Calculated properties

When MgTi2O4 (space group P21) is calculated with r2SCAN+U, the hole mass (at 22° from a) is 6.7 m_e, the hole mass (at 7° from [101]) is 20 m_e and the hole mass (along b) is 32 m_e.

We ran DFT (r2SCAN) on orthoenstatite-type MgGeO3 and found that its hole mass (along a) is 6.2 m_e, its hole mass (along b) is 21 m_e and its hole mass (along c) is 28 m_e.

When CsMg4Sb3 (space group P4/mmm) is calculated with r2SCAN+rVV10, the hole mass (in the ab plane) is 1.4 m_e and the hole mass (along c) is 0.56 m_e.

When MnInCl2F (space group P4/mmm) is calculated with r2SCAN+U, the hole mass (in the ab plane) is 0.52 m_e and the hole mass (along c) is 0.46 m_e.

We ran r2SCAN+rVV10 on CaAlCl5 (space group C2/c) and found that its hole mass (at 11° from a) is 6.2 m_e, its hole mass (along b) is 11 m_e and its hole mass (at 11° from the normal to the ab plane) is 27 m_e.

We ran r2SCAN+U on CaWF5 (space group P21/c) and found that its hole mass (along b) is 28 m_e.

When Rb2KNpS4 (space group P2/m) is calculated with r2SCAN+rVV10, the hole mass (along b) is 1.2 m_e and the hole mass (along [101]) is 47 m_e.

We ran r2SCAN+U+rVV10 on NaTl2TiBr6 (space group P-1) and found that its hole mass (at 11° from b) is 1.8 m_e, its hole mass (at 15° from the normal to the ab plane) is 5.5 m_e and its hole mass (at 11° from the normal to the bc plane) is 7.9 m_e.

When Tl2NbOCl5 (space group I4mm) is calculated with r2SCAN+rVV10, the hole mass (in the ab plane) is 2.6 m_e and the hole mass (along c) is 2.0 m_e.

When MnF5 (space group P21) is calculated with r2SCAN+U+rVV10, the hole mass (at 7° from a) is 5.6 m_e, the hole mass (along b) is 12 m_e and the hole mass (at 7° from the normal to the ab plane) is 39 m_e.

We ran r2SCAN+rVV10 on FrRbO2 (space group C2/c) and found that its hole mass (along b) is 3.5 m_e, its hole mass (at 2° from [10−1]) is 3.8 m_e and its hole mass (at 4° from [101]) is 6.0 m_e.

When Rb3NaIr2O8 (space group C2/m) is calculated with DFT (r2SCAN), the hole mass (along b) is 5.6 m_e, the hole mass (at 22° from the normal to the ab plane) is 18 m_e and the hole mass (at 14° from [10−1]) is 28 m_e.

When Ba5OS4 (space group I4) is calculated with r2SCAN+rVV10, the hole mass (in the ab plane) is 0.96 m_e and the hole mass (along c) is 2.1 m_e.

We ran DFT (r2SCAN) on NaBiMgS3 (space group P21/m) and found that its hole mass (at 19° from the normal to the ab plane) is 0.43 m_e, its hole mass (along b) is 2.8 m_e and its hole mass (at 19° from a) is 3.4 m_e.

When Cs3LiFeO4 (space group Cc) is calculated with r2SCAN+U, the hole mass (at 13° from [101]) is 5.8 m_e, the hole mass (along b) is 6.9 m_e and the hole mass (at 13° from [10−1]) is 22 m_e.

When Na2AgAlP2 (space group Ibam) is calculated with DFT (r2SCAN), the hole mass (along c) is 0.22 m_e, the hole mass (along a) is 0.47 m_e and the hole mass (along b) is 3.2 m_e.

We ran r2SCAN+rVV10 on K2MgSnTe4 (space group I-42m) and found that its hole mass (in the ab plane) is 0.59 m_e and its hole mass (along c) is 1.3 m_e.

When BaNiN3 (space group C2/m) is calculated with DFT (r2SCAN), the hole mass (at 2° from a) is 3.2 m_e and the hole mass (along b) is 26 m_e.

When V25O32 (space group P1) is calculated with r2SCAN+U, the hole mass (along [01−1]) is 18 m_e.

When monoclinic RbH2PO4 (space group P21/c) is calculated with DFT (r2SCAN), the hole mass (at 4° from [101]) is 8.4 m_e, the hole mass (at 18° from [10−1]) is 11 m_e and the hole mass (along b) is 15 m_e.

When FeGa2Se4 (space group I-4) is calculated with DFT (r2SCAN), the hole mass (in the ab plane) is 3.3 m_e and the hole mass (along c) is 41 m_e.

We ran DFT (r2SCAN) on Ag2TiSiO5 (space group P4/nmm) and found that its hole mass (in the ab plane) is 1.4 m_e and its hole mass (along c) is 1.2 m_e.

When SrMoF6 (space group C2/m) is calculated with r2SCAN+U, the hole mass (normal to the bc plane) is 42 m_e.

When BaSrZrO4 (space group I4mm) is calculated with DFT (r2SCAN), the hole mass (in the ab plane) is 5.0 m_e and the hole mass (along c) is 1.4 m_e.